Calculated properties

Task: estimate the DFT-PBE result for RaBr2 [Pnma].
Answer: formation energy -2.2 eV/atom